First-principles data

Sn-doped GaN (P63mc, 2.78% of N sites substituted, 1.2×10²¹ cm⁻³), periodic charge-neutral doping, pristine r2SCAN lattice constants, SOC not included
functional: LAK on r2SCAN geometries
remark: not checked against measurements
computed mean energy of the minority-spin Sn p level in the gap (above the valence band edge): 1.80 eV
computed bottom of the minority-spin Sn p level in the gap (above the valence band edge): 1.36 eV
computed top of the minority-spin Sn p level in the gap (above the valence band edge): 2.37 eV
filling of the minority-spin Sn p level in the gap: 67 %
share on Sn of the minority-spin Sn p level in the gap: 35 %